DFT results

formula; space group; method; result
TiNb3O6; R-3; HSE06; calculated band gap 1.37 eV
tetragonal Be2GeN4Si; I-42m; r²SCAN; formation energy -1.08 eV/atom